* NiAs-type MgSe (space group P63/mmc), -0.75% biaxial strain in the (0001) plane: DFT-PBEsol E_strain 1.127 meV per atom, avg. in-plane stress (+ = tension) -1.145 GPa
* Al4SiC4 (space group P63mc), +1.5% uniaxial deformation along [11-20]: DFT (LDA) E_strain 2.516 meV per atom, uniaxial stress σ (positive in tension) 4.919 GPa
* MgCdZn2O4 (space group I-4m2), +3% biaxial strain in the (001) plane, other dimensions held: DFT-PBEsol E_strain 16.89 meV per atom, avg. in-plane stress (+ = tension) 8.573 GPa
* AlB5P5As (space group Pm), +1% uniaxial deformation along [010]: DFT-r2SCAN E_strain 1.197 meV per atom, uniaxial stress σ (positive in tension) 2.905 GPa
* AgBi3S6 (space group P-1), -1.6% uniaxial deformation along [010]: PET-OMat-S (machine-learned potential) E_strain 1.343 meV per atom, uniaxial stress σ (positive in tension) -1.021 GPa
* ordered Mg0.5Zn0.5O (space group R-3m), uniaxial [0001] strain of +1.6%, laterally clamped: DFT-PBEsol E_strain 1.930 meV per atom, uniaxial stress σ (positive in tension) 5.044 GPa
* ZnAl2O4 spinel, ε_biax = -3% in the (110) plane, all other strains zero: rigid-ion Morse (force field) E_strain 29.59 meV per atom, avg. in-plane stress (+ = tension) -18.06 GPa
* BeZnS2 (space group P-4m2), (001)-plane biaxial strain: +3%: rSCAN E_strain 11.27 meV per atom, avg. in-plane stress (+ = tension) 3.527 GPa
* SrMgC2O6 (space group R-3), (0001)-plane biaxial strain: +1%: DFT-r2SCAN E_strain 1.390 meV per atom, avg. in-plane stress (+ = tension) 1.937 GPa
* Pb6SSe5 (space group C2/m), (100)-plane biaxial strain: +1%: GFN1-xTB (tight binding) E_strain 1.088 meV per atom, avg. in-plane stress (+ = tension) 0.750 GPa
* Sc2S2Te (space group Immm), (100)-plane biaxial strain: +1.5%: DFT-PBEsol E_strain 3.606 meV per atom, avg. in-plane stress (+ = tension) 1.797 GPa
* K2ThBr6 (space group P-31m), +1% uniaxial deformation along [11-20]: PET-OMat-S+D3(BJ) (machine-learned potential) E_strain 0.159 meV per atom, uniaxial stress σ (positive in tension) 0.130 GPa
* GaAl2PAs2 (space group P3m1), (0001)-plane biaxial strain: -1.2%: GFN1-xTB (tight binding) E_strain 2.746 meV per atom, avg. in-plane stress (+ = tension) -1.708 GPa
* 3C-SiC (space group F-43m), +0.5% biaxial strain in the (110) plane: DFT-PBEsol E_strain 0.898 meV per atom, avg. in-plane stress (+ = tension) 2.763 GPa
* ordered Cd0.5Hg0.5Se0.5Te0.5 (space group Pm), +1.6% uniaxial deformation along [001]: MACE-MPA-0 (machine-learned potential) E_strain 0.977 meV per atom, uniaxial stress σ (positive in tension) 0.579 GPa
* beta-cristobalite SiO2 (space group I-42d), +3% uniaxial deformation along [100]: DFT-r2SCAN E_strain 2.193 meV per atom, uniaxial stress σ (positive in tension) 1.960 GPa
* HgCN2 (space group P21/c), (010)-plane biaxial strain: +3%: r2SCAN+rVV10 E_strain 5.499 meV per atom, avg. in-plane stress (+ = tension) 1.839 GPa
* LiNi2P2 (space group I4/mmm), (001)-plane biaxial strain: +1.5%: PET-OMat-S (machine-learned potential) E_strain 3.497 meV per atom, avg. in-plane stress (+ = tension) 2.838 GPa
* La2CoRh2Ni (space group C2/m), -0.8% uniaxial deformation along [010]: MACE-MPA-0 (machine-learned potential) E_strain 0.387 meV per atom, uniaxial stress σ (positive in tension) -0.870 GPa
* B20 RuGe, uniaxial [001] strain of -3%, laterally clamped: SOGGA E_strain 13.36 meV per atom, uniaxial stress σ (positive in tension) -10.56 GPa
* CsRbGeBr4 (space group I4mm), (110)-plane biaxial strain: +2%: DFT-PBEsol E_strain 2.519 meV per atom, avg. in-plane stress (+ = tension) 0.531 GPa
* CsLiSnBr4Cl2 (space group C2), (001)-plane biaxial strain: -2%: DFT-r2SCAN E_strain 2.231 meV per atom, avg. in-plane stress (+ = tension) -0.514 GPa
* MgTe (space group Fm-3m), (111)-plane biaxial strain: +4.5%: vdW-DF3-opt1 E_strain 30.35 meV per atom, avg. in-plane stress (+ = tension) 3.864 GPa
* Sb4AlNAs4 (space group I-4), +0.5% uniaxial deformation along [110]: PET-OMAD-S (machine-learned potential) (remark: doubtful: the cells may differ in a second way, such as a distortion that only some of them made, so their differences needn't come from the stated change) E_strain -0.085 meV per atom, uniaxial stress σ (positive in tension) 0.021 GPa
* SrLa2SnO6 (space group R-3), -3% uniaxial deformation along [11-20]: WC E_strain 6.561 meV per atom, uniaxial stress σ (positive in tension) -4.346 GPa
* Ir4PdAuZn6 (space group I4/mmm), +2% uniaxial deformation along [001]: PET-MAD-S 1.6 (machine-learned potential) E_strain 2.179 meV per atom, uniaxial stress σ (positive in tension) 2.395 GPa
* trigonal Se (space group P3121), -3% biaxial strain in the (0001) plane, other dimensions held: rev-vdW-DF2 E_strain 9.030 meV per atom, avg. in-plane stress (+ = tension) -1.557 GPa
* ZnIn4N4S (space group R3m), (0001)-plane biaxial strain: +2%: BEEF-vdW E_strain 8.912 meV per atom, avg. in-plane stress (+ = tension) 4.136 GPa
* kesterite-type Cu2ZnGeS4, (110)-plane biaxial strain: -3%: DFT-PBEsol E_strain 16.45 meV per atom, avg. in-plane stress (+ = tension) -4.893 GPa
* TiRhCuGa (space group F-43m), ε_biax = +2.4% in the (111) plane, all other strains zero: PET-OMat-S (machine-learned potential) E_strain 17.05 meV per atom, avg. in-plane stress (+ = tension) 7.544 GPa
* Ba4Pt2ZnCuSb4 (space group Imm2), -2% uniaxial deformation along [001]: PET-OMat-S (machine-learned potential) E_strain 2.359 meV per atom, uniaxial stress σ (positive in tension) -1.249 GPa
* Cs2MoOBr5 (space group I4mm), +3% biaxial strain in the (001) plane: CHGNet 0.3.0 (machine-learned potential) E_strain 1.438 meV per atom, avg. in-plane stress (+ = tension) 0.194 GPa